Simulation summary

r²SCAN+rVV10 gives a shorted capacitor of polar (Pca21) HfO2 (111) between Au(111) electrodes (6 cation planes thick, fcc Au strained to fit the film, abrupt single-domain model, polarization counted from cubic fluorite, at the interface that the polarization points toward) (remark: not checked against measurements; the electrode is strained by up to 7.7%; an electrode reconstructed) a number of contacts from film O to electrode Au, normalized by interface area of 2.2 per nm², a minimum O(film)–Au(electrode) interatomic distance d_min of 2.38 Å, an average O–Au contact length (O in the film, Au in the electrode) of 2.38 Å, a number of contacts from film Hf to electrode Au, normalized by interface area of 13.4 per nm², a minimum Hf(film)–Au(electrode) interatomic distance d_min of 3.04 Å and an average Hf–Au contact length (Hf in the film, Au in the electrode) of 3.32 Å.